Crystal & Space group & Method & Remark & Result \\
\hline
trigonal Si$_{3}$N$_{4}$(10$\bar{1}$0)/BiFeO$_{3}$(11$\bar{2}$0) junction & - & r²SCAN+rVV10 & - & W$_{sep}$ 3.28 J/m²; minimum atom–atom distance between film and substrate 1.65 Å; interface dipole potential step ΔV 1.01 eV \\
Ca$_{4}$OSe$_{3}$ & #31 & HSE06 & - & calculated VBM–CBM gap 3.3 eV \\
La6CoPb2 & Fm-3m & r²SCAN & - & first-step magnesium uptake by weight of starting material 0.8 % \\
CsS(011)/CoF$_{2}$(100) junction & - & r²SCAN+rVV10 & - & W$_{sep}$ 0.277 J/m²; minimum atom–atom distance between film and substrate 2.91 Å; interface dipole potential step ΔV -2.02 eV \\
AuSn(10$\bar{1}$1)/KNdTe$_{2}$(10$\bar{1}$4) junction & - & r²SCAN+rVV10 & this method failed a lab check: work of separation & W$_{sep}$ 0.753 J/m² \\
amorphous Ga0.9Hf0.1O1.13N0.28 on GaN & - & r²SCAN with hybrid band edges & a learned potential made the glass; this method failed a lab check: barrier for electrons & conduction-band offset ΔE$_{c}$ (barrier for electrons) 0.356 eV \\
ordered Ga$_{0.75}$Al$_{0.25}$P & #121 & r²SCAN+rVV10 & - & crystal density 3.70 g/cm3; energy relative to competing phases 3 meV/atom; cohesive energy (E$_{coh}$) 3.94 eV/atom \\
monolayer LaOCl stacked on monolayer SiH & - & r²SCAN+rVV10 with HSE06 band edges & - & conduction band offset E$_{c}$(LaOCl) − E$_{c}$(SiH) 0.490 eV \\
Cu$_{3}$Ge(001)/MgO(100) junction & - & r²SCAN+rVV10 & - & minimum atom–atom distance between film and substrate 2.22 Å; interface dipole potential step ΔV 1.32 eV \\
ThSe$_{2}$(001)/AgCuS(001) junction & - & r²SCAN+rVV10 & - & W$_{sep}$ 1.13 J/m²; minimum atom–atom distance between film and substrate 2.34 Å \\
TlBiS$_{2}$(01$\bar{1}$2)/Cu$_{2}$CdSnTe$_{4}$(101) stack & - & r²SCAN+rVV10 with HSE06 band edges & - & valence band offset E$_{v}$(TlBiS$_{2}$) − E$_{v}$(Cu$_{2}$CdSnTe$_{4}$) -0.549 eV; conduction band offset E$_{c}$(TlBiS$_{2}$) − E$_{c}$(Cu$_{2}$CdSnTe$_{4}$) -0.664 eV \\
monolayer WSSe (Se side down) supported on Au(110) & - & r²SCAN+rVV10 with HSE06 band edges & this method failed a lab check: a barrier's change between two contacts, against spectra & n-type SBH 0.912 eV; p-type SBH 1.02 eV \\
SnO$_{2}$(100)/rhombohedral Al$_{2}$O$_{3}$(01$\bar{1}$2) junction, lattice match 2 & - & r²SCAN+rVV10 & - & W$_{sep}$ 1.73 J/m²; minimum atom–atom distance between film and substrate 1.83 Å; interface dipole potential step ΔV 1.94 eV \\
monolayer Mo$_{0.25}$W$_{0.75}$S$_{2}$ stacked on monolayer WSTe & - & r²SCAN+rVV10 with HSE06 band edges & this method failed a lab check: barrier for holes & valence band offset E$_{v}$(WSTe) − E$_{v}$(Mo$_{0.25}$W$_{0.75}$S$_{2}$) 1.29 eV \\
I4/mcm KN3(100) on I41/amd YVO4(100) & - & r²SCAN+rVV10 with HSE06 band edges & - & valence band offset E$_{v}$(KN$_{3}$) − E$_{v}$(YVO$_{4}$) 1.42 eV; conduction band offset E$_{c}$(KN$_{3}$) − E$_{c}$(YVO$_{4}$) 2.49 eV \\
NbAs(101)/YF$_{3}$(010) junction & - & r²SCAN+rVV10 & this method failed a lab check: work of separation & W$_{sep}$ 0.626 J/m² \\
P42/mnm NiF2(100) on F-43m ScPdSb(110) & - & r²SCAN+rVV10 & - & W$_{sep}$ 1.04 J/m²; minimum atom–atom distance between film and substrate 2.07 Å; interface dipole potential step ΔV 1.53 eV \\
Dy3Pd2Hg3 & P-62m & r²SCAN & - & heat of formation -0.8 eV/atom \\
Ir/InAlAs$_{2}$(110) & - & r²SCAN & - & specific interface energy γ$_{i}$ 0.925 J/m² \\
CoF$_{2}$(110)/ZnTe(110) junction & - & r²SCAN+rVV10 & - & W$_{sep}$ 0.305 J/m²; minimum atom–atom distance between film and substrate 2.14 Å; interface dipole potential step ΔV 0.351 eV \\
monolayer ZrSe$_{2}$ stacked on monolayer ZrS$_{2}$ & - & r²SCAN+rVV10 with HSE06 band edges & - & conduction band offset E$_{c}$(ZrSe$_{2}$) − E$_{c}$(ZrS$_{2}$) 0.0824 eV \\
HfS$_{2}$(0001)/c-BN(110) stack & - & r²SCAN+rVV10 with HSE06 band edges & - & valence band offset E$_{v}$(HfS$_{2}$) − E$_{v}$(BN) 1.19 eV; conduction band offset E$_{c}$(HfS$_{2}$) − E$_{c}$(BN) -2.76 eV \\
TaSi2 on Ge(111) & - & r²SCAN with HSE06 band edges & - & n-type SBH 0.606 eV; p-type SBH 0.0471 eV \\
AlCo on a-HfO$_{2}$ & - & r²SCAN & a learned potential made the glass; this method failed a lab check: effective work function on HfO₂ & effective work function 3.75 eV \\
trigonal SiO$_{2}$(10$\bar{1}$1)/rhombohedral GeTe(11$\bar{2}$0) stack, lattice match 2 & - & r²SCAN+rVV10 with HSE06 band edges & - & valence band offset E$_{v}$(SiO$_{2}$) − E$_{v}$(GeTe) -4.49 eV; conduction band offset E$_{c}$(SiO$_{2}$) − E$_{c}$(GeTe) 2.67 eV \\
monolayer MgBr$_{2}$ stacked on monolayer Mo$_{0.25}$W$_{0.75}$Se$_{2}$ & - & HSE06 with r²SCAN's spin-orbit shift & - & calculated band gap E$_{g}$ of Mo$_{0.25}$W$_{0.75}$Se$_{2}$ 1.74 eV; calculated band gap E$_{g}$ of MgBr$_{2}$ 5.90 eV \\
WC(10$\bar{1}$0)/Ge$_{2}$Sb$_{2}$Te$_{5}$(0001) junction, lattice match 2 & - & r²SCAN+rVV10 & this method failed a lab check: work of separation & W$_{sep}$ 0.609 J/m² \\
Ta(100)/TaON(11$\bar{1}$) junction & - & r²SCAN+rVV10 & this method failed a lab check: work of separation & W$_{sep}$ 3.37 J/m² \\
YGe(001)/MgO(100) junction & - & r²SCAN+rVV10 & - & minimum atom–atom distance between film and substrate 2.40 Å; interface dipole potential step ΔV 1.12 eV \\
NiPS$_{3}$(001)/K$_{3}$As(0001) stack & - & r²SCAN+rVV10 with HSE06 band edges & - & valence band offset E$_{v}$(NiPS$_{3}$) − E$_{v}$(K$_{3}$As) -1.69 eV; conduction band offset E$_{c}$(NiPS$_{3}$) − E$_{c}$(K$_{3}$As) 0.572 eV \\
GaP(110)/rhombohedral LaAlO$_{3}$(10$\bar{1}$4) junction & - & r²SCAN+rVV10 & - & W$_{sep}$ 1.58 J/m²; minimum atom–atom distance between film and substrate 1.95 Å; interface dipole potential step ΔV 1.70 eV \\
TaSi$_{2}$(10$\bar{1}$0)/Mo$_{2}$N(101) junction & - & r²SCAN+rVV10 & - & W$_{sep}$ 5.24 J/m²; minimum atom–atom distance between film and substrate 2.15 Å; V$_{CPD}$ 0.210 eV \\